1. a single Ir adatom at a B step (with a triangular microfacet) of Pd(111): r2SCAN+rVV10 (remark: this method missed its lab check on barriers; the adatom is metastable, as it's lower once it enters or rearranges the surface; the slab's magnetism may be an artefact) Ea for hopping on the upper terrace 0.089 eV, edge-diffusion activation barrier at the lower step edge (hop mechanism) 0.642 eV, descent saddle-point energy for the hop mechanism, relative to the upper-edge adsorption site 0.595 eV, additional step-edge barrier for hopping down, taken as descent saddle energy minus terrace saddle energy 0.590 eV, descent saddle-point energy for the exchange mechanism, relative to the upper-edge adsorption site 0.017 eV, Ehrlich-Schwoebel (ES) barrier, exchange mechanism, as descent saddle minus terrace saddle 0.011 eV